Calculated properties

Crystal & Functional & Remark & Result \\
\hline
gas-phase reaction MoOF$_{4}$ + HI → MoOF$_{3}$I + HF & r2SCAN-D4//ωB97X-D3(BJ) & the same calculation in ωB97M-V missed its lab check on activation energies; part of the path wasn't followed, so the barrier may be higher & singlet TS enthalpy relative to isolated reactants (T = 298 K) 45.4 kJ/mol \\
gas-phase reaction TaCl5 + H2S → TaCl4(SH) + HCl & CCSD(T)//PBE0-D3(BJ) & not checked against measurements; the barrier from the reactants' complex may be much higher & ΔH‡ (298 K), one step, relative to separated reactants 28.0 kJ/mol \\